Calculated properties

SiO₂ layer on the (110) surface of silicon, O atom (bonded to 2 Si at 1.60 to 1.72 Å with an angle of 138°; 3.4 Å from the defect's centre; 0.1 Å into the amorphous SiO2 from the interface) at interstitial H (charge -1; 2.6 Å into the Si from the interface) in a stack by PBEsol ΔSCF on HSE06 geometries (remark: atoms' shifts narrowly missed their lab check; one small model of the interface) → E_B − ⟨E_B⟩ for O 1s (average taken inside the amorphous SiO₂ without the defect) -2.17 eV, O 1s ΔBE (initial-state part, ref. mean BE inside a-SiO₂ without the defect) -0.96 eV, total minus initial-state O 1s BE shift, both measured from the mean line inside the amorphous SiO₂ with the defect absent -1.21 eV
amorphous In-Ga oxide (In:Ga = 1:5), O atom (of those within 4 Å) whose 1s level changes most at an O vacancy (charge 0) by LAK ΔSCF on r2SCAN geometries (remark: not checked against measurements; a learned potential made the glass; some sites include a lasting rearrangement of the glass) → average O 1s BE shift for the 11 sites with 1 In and 2 Ga nearest neighbors (vs. the O mean in the defect-free film) -0.23 eV
monoclinic ZrO2 [P21/c], La on Zr's site next to Nb on Zr's site, charge 0, atom: O with 1 Nb at 1.94 Å and 2 Zr at 2.15 to 2.21 Å, 1.9 Å from the defect by HSE06 ΔSCF on r2SCAN geometries (remark: such values missed their lab check) → O 1s BE shift referenced to the same crystallographic site in the pristine host 0.46 eV, O 1s XPS chemical shift vs. the mean of all oxygen sites in the defect-free crystal 0.21 eV
a-HfO₂ with F coverage of 6.7 nm⁻², O atom (bonded to H and C, and to Hf of the surface; donating an H bond to O) of intact adsorbed acetylacetone (enol), surface coverage 0.84 nm⁻² by r2SCAN ΔSCF on r2SCAN+rVV10 geometries (remark: not checked against measurements; one small patch, and a learned potential made the glass; the surface is metastable, as it has a lower form) → oxygen 1s core-level binding-energy shift relative to O bonded to H and C in gaseous Hacac 1.22 eV, initial-state part of the O 1s shift (relative to O bonded to H and C in gaseous Hacac) 2.44 eV, final-state (screening) part of the O 1s shift (relative to O bonded to H and C in gaseous Hacac) -1.22 eV
amorphous gallium zinc oxide with an atomic Ga:Zn ratio of 5:1, O atom (of a hydroxyl; neighbours Ga at 1.92 Å (which has 4 O), Ga at 2.17 Å (5 O); H at 0.974 Å; 0.97 Å from the defect) at interstitial H (charge -1; as a hydroxyl; nearest metals Ga at 2.5 Å, Ga at 2.8 Å, Ga at 2.8 Å, Ga at 2.8 Å and Zn at 3.2 Å) by LAK ΔSCF on r2SCAN geometries (remark: a learned potential made the glass; metals trap two of the electrons; without the cell's charged background, about 0.2 eV higher per unit of positive charge) → oxygen 1s core-level binding energy minus its mean value in the film without defects 1.11 eV
non-crystalline In–Ga–Zn oxide with [In]:[Ga]:[Zn] = 1:4:1, O atom (neighbours Ga at 1.82 Å (which has 4 O), In at 2.17 Å (6 O), Ga at 2.24 Å (5 O); 3.92 Å from the defect) at an O vacancy (charge +2; the missing O was bonded to 2 Ga and 1 Zn; nearest metals Ga at 2.2 Å, Zn at 2.5 Å, Ga at 2.9 Å, Ga at 3.0 Å and Ga at 3.2 Å) by HSE06 ΔSCF on r2SCAN geometries (remark: not checked against measurements; a learned potential made the glass; includes a lasting rearrangement of the glass; without the cell's charged background, about 0.2 eV higher per unit of positive charge) → oxygen 1s core-level binding energy minus its mean value in the film without defects -0.52 eV
pristine wurtzite ZnO(10-10), O atom (bonded to H and C; donating an H bond to O) of intact adsorbed HCOOH, surface coverage 0.75 nm⁻² by HSE06 ΔSCF on r2SCAN+rVV10 geometries (remark: not checked against measurements; at best metastable, as a reacted form is lower) → O 1s core-level shift (CLS) from the O with H and C as bonded neighbors in an isolated HCOOH molecule -2.80 eV
a-SiO₂ with 2.1 OSiMe3/nm² and 2.1 OH/nm², O atom (in C11H20O2; bonded to C, and to Si of the surface; accepting an H bond from O) of reacted 2,2,6,6-tetramethyl-3,5-heptanedione (enol) (turned into C12H23O2 (with CH3 from the slab, on Si)), surface coverage 0.69 nm⁻² by HSE06 ΔSCF on r2SCAN+rVV10 geometries (remark: not checked against measurements; one small patch, and a learned potential made the glass; the surface is metastable, as it has a lower form; other products may be lower) → core-level O 1s binding-energy shift (relative to O bonded to C in gaseous Hthd) -0.44 eV
amorphous indium gallium oxide with an atomic In:Ga ratio of 2:1, O atom (neighbours Ga at 1.95 Å (which has 5 O), In at 2.13 Å (6 O), In at 2.16 Å (6 O), In at 2.22 Å (6 O)), pristine, quenched model 7 by HSE06 ΔSCF on r2SCAN geometries (remark: not checked against measurements; a learned potential made the glass) → oxygen 1s core-level binding energy minus its mean value in the film without defects 0.19 eV
ZrO₂ on Si(001) with an interfacial SiO₂ layer, O atom (bonded to 2 Si at 1.65 to 1.66 Å with an angle of 142°; 3.0 Å from the defect's centre; 0.1 Å into the Si from the Si/SiO2 interface at the channel's upper face) at interstitial H (charge 0; spin moment 1 μB; 1.3 Å into the amorphous SiO2 from the Si/SiO2 interface at the channel's upper face) in a stack by PBEsol ΔSCF on HSE06 geometries (remark: atoms' shifts narrowly missed their lab check; one small model of the interface; the mean of any spin-split line; includes this model's interface dipole) → O 1s XPS chemical shift from the mean line inside the amorphous SiO₂ on the top face of the channel in the defect-free stack -1.00 eV
clean bixbyite In₂O₃(111) surface, O atom (bonded to H and C, and to In of the surface; donating an H bond to O) of intact adsorbed hexafluoroacetylacetone (enol), surface coverage 0.56 nm⁻² by HSE06 ΔSCF on r2SCAN+rVV10 geometries (remark: not checked against measurements) → O 1s XPS chemical shift vs. O bonded to H and C in gaseous hexafluoroacetylacetone -2.38 eV
amorphous Ga-Zn oxide (Ga:Zn = 2:1), O atom (neighbours Ga at 1.92 Å (which has 4 O), Zn at 1.95 Å (3 O), Zn at 2.00 Å (4 O), Ga at 2.12 Å (5 O); 2.38 Å from the defect) at an O vacancy holding two H (charge 0; as two H on metals; the missing O was bonded to 2 Ga and 1 Zn; nearest metals Ga at 2.0 Å, Zn at 2.0 Å, Ga at 2.3 Å, Ga at 3.2 Å and Ga at 3.2 Å) by r2SCAN ΔSCF (remark: not checked against measurements; a learned potential made the glass) → oxygen 1s core-level binding energy minus its mean value in the film without defects 0.48 eV